Compound & Space group & System & Functional & E$_{strained}$ − E$_{unstrained}$ [meV per atom] & σ (uniaxial, tension positive) [GPa] \\
\hline
Cd2Sb2Te5 & P-3m1 & +1.5% uniaxial strain along [11-20] & LDA & 0.892 & 0.764 \\